Calculated properties

## RuCoSi4 (#59)
LDA results
mean density of states in a window of roughly ±0.4 eV centred on EF: 0.301 states/eV per atom

## MoNbSe4 (#187), tantalum on the niobium site, site fraction 1/4
GFN1-xTB (tight binding) results
remark: doubtful: it relaxed to a cell whose proportions differ from the given one's by over 8%
mean density of states in a window of roughly ±0.4 eV centred on EF: 0.521 states/eV per atom

## γ-MoC (#187)
r2SCAN results
mean density of states in a window of roughly ±0.4 eV centred on EF: 0.204 states/eV per atom

## Pt8ZnMgAu2 (#8)
LDA results
mean density of states in a window of roughly ±0.4 eV centred on EF: 0.714 states/eV per atom

## HfRu2IrO8 (Pmmm), neutral O vacancy (next to 1 Hf and 2 Ru), 24-atom cell
PBEsol results
mean density of states in a window of roughly ±0.4 eV centred on EF: 0.590 states/eV per atom

## C49 ZrSi2, +1.2% biaxial strain in the (001) plane
PBE results
mean density of states in a window of roughly ±0.4 eV centred on EF: 0.259 states/eV per atom

## Sn3CuAu2 (#164)
optB88-vdW results
mean density of states in a window of roughly ±0.4 eV centred on EF: 0.367 states/eV per atom

## TaN (#194), carbon on the nitrogen site, site fraction 1/18
LAK results
mean density of states in a window of roughly ±0.4 eV centred on EF: 0.174 states/eV per atom

## NiCoSi4 (#123), silver on the nickel site, site fraction 1/4
r²SCAN+rVV10 results
mean density of states in a window of roughly ±0.4 eV centred on EF: 0.176 states/eV per atom

## Hf2TiNbN4 (Pmn21)
LDA results
mean density of states in a window of roughly ±0.4 eV centred on EF: 0.365 states/eV per atom

## Fe2Li2PAs (#99), oxygen on the phosphorus site, site fraction 1/4
PBE results
mean density of states in a window of roughly ±0.4 eV centred on EF: 0.501 states/eV per atom
DOS spin polarization near EF: -17.38 %
net spin magnetic moment per cell: 2.8 Bohr magnetons
maximum local spin moment: 1.003 Bohr magnetons

## MoN (#194)
TPSS results
mean density of states in a window of roughly ±0.4 eV centred on EF: 0.382 states/eV per atom

## TaTiSi4 (#5), molybdenum on the titanium site, site fraction 1/5
r2SCAN results
mean density of states in a window of roughly ±0.4 eV centred on EF: 0.381 states/eV per atom

## lithium-intercalated graphite (LiC6), neutral lithium monovacancy, 42-atom supercell
PBEsol results
remark: doubtful
mean density of states in a window of roughly ±0.4 eV centred on EF: 0.163 states/eV per atom

## Hf2S3Se (#156)
r²SCAN+rVV10 results
remark: doubtful
mean density of states in a window of roughly ±0.4 eV centred on EF: 0.110 states/eV per atom

## MoTaSSe3 (#156), neutral antisite sulfur on the selenium sublattice (site 1 of 3), 24-atom supercell
PBE+D3(BJ) results
remark: doubtful
mean density of states in a window of roughly ±0.4 eV centred on EF: 0.354 states/eV per atom

## GeSb2Te4 (#166)
PBEsol results
mean density of states in a window of roughly ±0.4 eV centred on EF: 0.463 states/eV per atom

## Al7Co (#2)
PBEsol results
mean density of states in a window of roughly ±0.4 eV centred on EF: 0.451 states/eV per atom

## In3AsSb2 (#164), selenium on the arsenic site, site fraction 1/4
PBE+D3(BJ) results
remark: doubtful
mean density of states in a window of roughly ±0.4 eV centred on EF: 0.452 states/eV per atom

## TiP-type HfP (P63/mmc), S substituting for P (site 2 of 2), 1 in 16
PBEsol results
mean density of states in a window of roughly ±0.4 eV centred on EF: 0.283 states/eV per atom

## NiPtCoFe (#47)
BLYP results
mean density of states in a window of roughly ±0.4 eV centred on EF: 0.816 states/eV per atom
DOS spin polarization near EF: -38.71 %
maximum local spin moment: 2.813 Bohr magnetons

## SnGeSi3 (#160), neutral germanium monovacancy (site 1 of 2), 30-atom supercell
PBEsol results
mean density of states in a window of roughly ±0.4 eV centred on EF: 0.216 states/eV per atom

## ZrTi3Si4 (Pmmm)
PBEsol results
mean density of states in a window of roughly ±0.4 eV centred on EF: 0.571 states/eV per atom

## A15 Zr3Au (Pm-3n)
PBEsol results
mean density of states in a window of roughly ±0.4 eV centred on EF: 0.959 states/eV per atom